DFT results

At the r²SCAN+rVV10 level, the reaction GeCl4(g) → GeCl3* + Cl* (dissociative adsorption) at two neighbouring rebonded atoms at a step's foot (bare Si and bare Si) on otherwise H-saturated Si(001)(2×1) containing rebonded SB steps (lateral cell area of 4.73 nm²) (remark: not checked against measurements) shows an energy of adsorption before reaction, with negative values for bound states of -0.42 eV and an energy of the product relative to the separated reactants of -3.38 eV.